Calculated properties

Calculations on Ni2Mn3O8 in C2/m, monoclinic with HSE06 hybrid DFT yield a maximum absolute local magnetic moment on Mn (atomic-sphere integration) of 2.61 Bohr magnetons and a maximum absolute local magnetic moment on Ni (atomic-sphere integration) of 1.67 Bohr magnetons. Calculations on Sr8Au2Sn in C2/m, monoclinic with r2SCAN meta-GGA yield an average atomic basin volume of strontium from Bader analysis of 28.9 Å³, an average atomic basin volume of gold from Bader analysis of 61.1 Å³ and an average atomic basin volume of tin from Bader analysis of 75.7 Å³. With r2SCAN meta-GGA, we obtain for BeB2C2 in Pmmn, orthorhombic an average electron effective mass of 0.20 mₑ. With r²SCAN+rVV10, we obtain for C12H12CoO6 in P2_1/c, monoclinic a Co atomic magnetic moment μ(Co) of 2.59 Bohr magnetons. Calculations on Zr3NbRh2 in P4/mmm, tetragonal with r2SCAN meta-GGA (remark: metallic, and in good metals electrons carry most of the heat) yield a ratio of bulk modulus to shear modulus of 4.58, a longitudinal sound velocity of 4.85 km/s, a transverse wave speed cT of 1.99 km/s, a Debye velocity of 2.26 km/s, a Debye temperature TD of 254 K and a minimum lattice thermal conductivity κ_min of 0.70 W/m-K. With r2SCAN meta-GGA, we obtain for SrMg2Zn2Ge2 in R-3m, rhombohedral a Vzz at the Ge nucleus of -4.06 ×10²¹ V/m², a germanium electric field gradient (EFG) asymmetry parameter of 0.00, a size of the Ge NMR quadrupolar coupling CQ of 19.3 MHz and a highest-frequency Ge NQR line of 3.21 MHz. Calculations on Ac6NpO12 in R-3, rhombohedral with r²SCAN+U yield a Vzz at the Ac nucleus of -38.2 ×10²¹ V/m² and an actinium electric field gradient (EFG) asymmetry parameter of 0.68. With r2SCAN meta-GGA, we obtain for TiTaCr in Amm2, orthorhombic a computed band-gap energy of 0.00 eV.